DFT results

We ran r²SCAN on a Ga atom (bonded to 4 O; 2.88 Å from the defect) at an O vacancy (charge +2; the missing O was bonded to 3 Ga; nearest metals Ga at 1.9 Å, Ga at 2.2 Å, Ga at 2.9 Å, Ga at 3.0 Å and Ga at 3.2 Å) in amorphous Ga2O3 (remark: not checked against measurements; a learned potential made the glass; includes a lasting rearrangement of the glass; without the cell's charged background, about 0.2 eV higher per unit of positive charge; with the core hole its sign may differ) and found that its initial-state Ga 1s core-level shift (CLS) from the mean Ga binding energy in the defect-free film is 0.79 eV and its initial-state Ga 1s core-level shift (CLS) from the same atom's binding energy in the pristine structure is 0.12 eV.

We ran PBEsol ΔSCF on HSE06 geometries on an O atom (bonded to 1 Si at 1.59 Å and 1 Zr at 1.98 Å with an angle of 170°; 2.4 Å from the defect's centre; 0.1 Å into the amorphous SiO2 from the SiO2/Hf0.5Zr0.5O2 interface nearest the channel's lower face) at interstitial H (charge -1; 1.6 Å into the amorphous Hf0.5Zr0.5O2 from the SiO2/Hf0.5Zr0.5O2 interface nearest the channel's lower face) in a stack of (001) silicon with Hf0.5Zr0.5O2 over an interlayer of SiO2 (remark: atoms' shifts narrowly missed their lab check; one small model of the interface; includes a wider rearrangement of the stack) and found that its O 1s core-electron binding energy (CEBE) minus its mean inside the amorphous SiO2 on the channel's top face without the defect is -1.34 eV, its ΔE_IS(O 1s) relative to the mean line in defect-free amorphous SiO2 on the channel's upper face is -0.56 eV and its final-state ΔE_B of O 1s relative to the mean line in amorphous SiO2 on the channel's upper surface without the defect is -0.78 eV.

We ran r²SCAN on an O atom (bonded to 2 In and 1 Ga; 3.63 Å from the defect) at an O vacancy holding one H (charge -1; as H on metal; the missing O was bonded to 1 In, 1 Ga and 1 Zn; nearest metals Ga at 1.8 Å, Zn at 1.9 Å, Zn at 2.5 Å, In at 2.7 Å and Ga at 3.6 Å) in amorphous multicomponent oxide with In, Ga and Zn cations in a mole ratio of 2:1:2 (remark: not checked against measurements; a learned potential made the glass; it may ionize in a larger cell; metals trap two of the electrons, and in HSE06 such forms are almost never as stable as charge +1; without the cell's charged background, about 0.2 eV higher per unit of positive charge; with the core hole its sign may differ) and found that its initial-state O 1s core-level shift (CLS) from the mean O binding energy in the defect-free film is 0.35 eV and its initial-state O 1s core-level shift (CLS) from the same atom's binding energy in the pristine structure is -0.06 eV.

We ran r2SCAN molecular dynamics on the recoil ejection of AlF from the surface of reconstructed amorphous Al2O3 with F (collective kick of the AlF unit (shared ligands in) along the surface normal, outward, 3 Al–O and 1 F–Al bonds to the surface, Al at −2.74 Å relative to the highest atom, 1.11 nm² cell, 0 K) (remark: not checked against measurements; a learned potential made the glass) and found that its estimated final outward KE of escaped AlFO following a recoil of 20.1 eV is 0.19 eV, its estimated final outward KE of escaped AlFO following a recoil of 21.21 eV is 1.69 eV and its estimated final outward KE of escaped AlFO following a recoil of 23.54 eV is 4.28 eV.

We ran r2SCAN+rVV10 on the reaction N-Ga(NMe2)2* + NH3 → N-Ga(NH2)(NMe2)* + HNMe2 (co-reactant's ligand exchange; following N-H* + Ga(NMe2)3 → N-Ga(NMe2)2* + HNMe2; the grafted Ga is bonded to one NH and one NH2 of the surface) on GaN(10-10) with every surface Ga capped by one NH2 and every surface N by one H (slab area 0.99 nm² per cell) and found that its μ_after − μ_before for the surface in this step (per cell, outward component, without any gaseous product) is 0.30 e Å.

When the reaction Cl(g) → Cl(surface) on Cl-adsorbed Si(111) (θ = 1.3 Cl/nm², clean starting surface: 2×2 with adatoms and rest atoms) (1.53 nm^2 surface supercell) is calculated with rev-vdW-DF2//r2SCAN+rVV10 (remark: r2SCAN+rVV10 missed its lab check on metals), the integral reaction energy at this coverage, averaged from zero coverage is -3.92 eV.

When an O vacancy near the interface of Al2O3 on cation-terminated In0.5Ga0.5As(001) (1.0 Å into the amorphous Al2O3 from interface 1, the upper cation-terminated (001) face of In0.5Ga0.5As against Al2O3, total charge 0, reaction: the O vacancy + H2 → 2 H on its cations) is calculated with r²SCAN (remark: one path at one site in one model; only H's modes are counted; not checked against measurements), the ΔE_ZPE‡ (forward, H) is -0.038 eV, the zero-point energy of the transition state minus that of the reactant state, with deuterium is -0.027 eV, the zero-point energy correction to the reverse barrier for hydrogen is -0.075 eV, the zero-point correction to the reverse barrier with deuterium is -0.053 eV, the ZPE correction to the reaction energy (H) is 0.036 eV and the ZPE correction to the reaction energy (D) is 0.026 eV.

When SiH2Cl on NiSi(111) with mixed Ni/Si termination and a Me-amd precoverage of 1.9 per nm² (1.54 nm² cell, Me-amd: N,N'-dimethylacetamidinate) is calculated with rev-vdW-DF2 (remark: this method missed its lab check on clean surfaces; the layer rearranges into a higher form than its reference, and a lower one may exist; the search may have missed a lower arrangement of the layer), the formation energy taking SiH4(g), HCl(g) and H2(g) as reference states is -1.76 eV.

When the band of the antisymmetric C-H stretch of CH3 bonded to O (the higher in wavenumber of 2 such; 3 modes per cell) at the reacting site after the step O-H* + O-Hf(OMe)3* → (O)2Hf(OMe)2* + MeOH (earlier: Hf(OMe)4 monomer binds at O-H and loses OMe as MeOH) on amorphous SiO2 with a surface OH density of 4.1 nm⁻² (supercell cross-section 1.5 nm²) is calculated with r2SCAN+rVV10 (remark: such values missed their lab check in r2SCAN+rVV10; one small patch, and a learned potential made the glass; the product may have lower forms), the ω_harm (lowest mode of the band) is 3062 1/cm and the maximum harmonic wavenumber among the band's modes is 3074 1/cm.

When the Ti_Zr–La_Zr center in monoclinic zirconia (charge -2, spin 1/2, about C1 symmetry, nucleus: O with 2 Zr at 2.03 to 2.06 Å and 1 Ti at 2.10 Å, 2.1 Å from the atom with the most spin) is calculated with PBEsol on HSE06 geometries, the ¹⁷O isotropic hyperfine coupling constant is 2.65 MHz, the ¹⁷O anisotropic HFCC A_aniso (A∥ = A_iso + 2A_aniso) is -1.23 MHz, the ¹⁷O quadrupole coupling constant is -0.44 MHz and the Voronoi spin population of the atom is 0.009 electrons.

When the V_O–V_O center in monoclinic hafnium oxide (on O bonded to 4 Hf at 2.20 Å on average and O bonded to 4 Hf at 2.20 Å on average, magnetization 1 μB per cell at charge -1 and 0 μB per cell at charge -2) is calculated with HSE06 (remark: the spin is unsure; such barriers missed their lab check, and real ones can be far lower), the classical electron-capture energy barrier from the crossing of the configuration-coordinate curves, initial charge -1 is 0.02 eV and the electron capture barrier from Marcus theory (initial charge state -1) is 0.02 eV.

When the etch step (*Ge)(*GeF)GeF2 + H(g) → (*Ge)GeHF2 + *GeF• (H• breaking the Ge-Ge chain bond; once the site has reacted with 1 F2) on Ge(110) with one F bonded to every outermost Ge atom (1.36 nm^2 surface supercell) is calculated with r2SCAN+rVV10 (remark: this method missed its lab check on barriers; no saddle was found; semilocal DFT tends to lower or remove radicals' barriers), the activation barrier relative to the initial state is 0.00 eV.

When the gas-phase protolysis Co(EtCp)2 + HI → Co(EtCp)I + EtCpH (EtCpH: 1-ethylcyclopentadiene) is calculated with transition-state theory with Eckart tunneling on ωB97M-V//ωB97X-D3(BJ) (remark: this method missed its lab check on rates; needs a change of spin, so may be far slower), the log10 of the second-order rate constant (cm^3 molecule^-1 s^-1) for the S = 3/2 pathway at 100 °C in the infinite-pressure limit is -22.2, the log10 of the second-order rate constant (cm^3 molecule^-1 s^-1) for the S = 3/2 pathway at 200 °C in the infinite-pressure limit is -20.3, the log10 of the second-order rate constant (cm^3 molecule^-1 s^-1) for the S = 3/2 pathway at 300 °C in the infinite-pressure limit is -19.1 and the log10 of the second-order rate constant (cm^3 molecule^-1 s^-1) for the S = 3/2 pathway at 400 °C in the infinite-pressure limit is -18.2.

We ran transition-state theory with Eckart tunneling on PW6B95-D3(BJ)//ωB97X-D3(BJ) on the homogeneous gas reaction SiH(CH3)3 + SiCl2 → CH3SiH(CH3)SiCl2CH3 (bond insertion) (remark: the same calculation in ωB97M-V missed its lab check on rates; may be far slower at low pressure) and found that its log10 of the bimolecular rate constant in cm³/(molecule·s) at 100 °C (high-pressure limit) is -28.5, its log10 of the bimolecular rate constant in cm³/(molecule·s) at 200 °C (high-pressure limit) is -25.7, its log10 of the bimolecular rate constant in cm³/(molecule·s) at 300 °C (high-pressure limit) is -23.8 and its log10 of the bimolecular rate constant in cm³/(molecule·s) at 400 °C (high-pressure limit) is -22.5.

We ran r2SCAN+rVV10 on an intact Si–O bond near the interface between SiO2 and Si(001) (0.5 Å into the Si from interface 1, total charge 0, reaction: Si-O + H2 → Si-H + H-O) (remark: one path at one site in one model; not checked against measurements) and found that its barrier for the forward reaction is 2.09 eV, its E_TS − E_FS is 1.10 eV and its E_FS − E_IS is 0.99 eV.

We ran rev-vdW-DF2 on the reaction 1/2 Ni(s) + CH3CH2I(g) → 1/2 NiI2(s) + 3/4 C(s) + 5/4 CH4(g) (remark: not checked against measurements) and found that its ΔE_elec of reaction is -1.06 eV, its Gibbs reaction energy at 200 °C, all gases at 1 bar each is -1.09 eV, its Gibbs reaction energy at 300 °C, all gases at 1 bar each is -1.09 eV and its Gibbs reaction energy at 400 °C, all gases at 1 bar each is -1.08 eV.

When the point defect Pd_Cd in cadmium telluride (total magnetic moment 2 μB for q = 0 and 1 μB for q = -1) is calculated with r²SCAN, the generalised configuration coordinate offset ΔQ between the 0 and -1 charge states is 4.86 amu^½ Å and the ΔR_max between charge states 0 and -1 is 0.13 Å.

When the reaction HCO* → CO* + H* on Si/Ti-terminated Ti5Si3(0001) is calculated with RPBE//rev-vdW-DF2 (remark: not checked against measurements; the program warned about an electronic state), the ΔE_rxn (species adsorbed separately) is -0.58 eV.

We ran RPBE on W substituting for Co at the Σ5 (310)[001] symmetric tilt grain boundary in fluorite CoSi2 (one solute atom per 0.89 nm²) (remark: not checked against measurements; a lower, rearranged form isn't counted; the solute relaxes over 1 Å off that site) and found that its segregation energy from its most stable form, off the lattice sites beside an empty Co site, in bulk CoSi2 (negative if bound) (most stable site) is -1.99 eV.

When S-decorated O vacancy near the interface of amorphous HfO2 on amorphous In2O3 (6.5 Å from interface 1 on the amorphous In2O3 side) is calculated with HSE06 (remark: one site in one model; this method missed its lab check), the 17O isotropic hyperfine interaction at the main spin-bearing atom, charge state +1 is -76.7 MHz.

When Se on Zn's site in zinc-blende ZnSe (space group F-43m) (net spin 0 μB at charge +2 and 1 μB at charge +1) is calculated with HSE06 (remark: such energies were too low in their lab check), the E_em for electron capture at q = +2 (vertical, if radiative) is 1.27 eV and the optical ionization energy (vertical) for hole detrapping from charge +2 is 1.15 eV.

We ran HSE06 on r2SCAN geometries on an O atom (bonded to 3 In; 2.62 Å from the defect) at interstitial H (charge -1; as H on metal; nearest metals In at 1.8 Å, In at 1.9 Å, In at 2.8 Å, Ga at 3.1 Å and In at 3.5 Å) in amorphous In-Ga-Zn oxide (In:Ga:Zn = 5:1:6) (remark: such values missed their lab check; a learned potential made the glass; usually not the lowest form at this charge; includes a lasting rearrangement of the glass) and found that its C_Q (e²qQ/h) of ¹⁷O is 4.19 MHz.

When a regular Si-O bond near the interface of HfO2/SiO2 on Si0.75Ge0.25(001) strained to Si (0.5 Å into the amorphous SiO2 from interface 1, the upper (001) face of Si0.75Ge0.25 against SiO2, total charge 0, reaction: Si-O + H2O → Si-OH + H-O) is calculated with HSE06 (remark: one path at one site in one model; the molecule starts bonded to another atom; may include a change elsewhere in the stack; the end differs between HSE06 and r2SCAN; not checked against measurements), the E_FS − E_IS is 1.71 eV.

When WF6 adsorbed on bare rutile GeO2(110) (coverage 0.93 per nm², intact) is calculated with rev-vdW-DF2//r2SCAN+rVV10 (remark: not checked against measurements; partly dissociated, with a bond stretched by over 18%; depends on the slab's thickness), the E_slab+ads − E_slab − E_ads,free is -0.48 eV.